{"compound": "BaSeBr", "space_group": "Immm", "system": "on the lattice of BaSeI", "method": "r²SCAN+rVV10", "computed band gap [eV]": 2.2}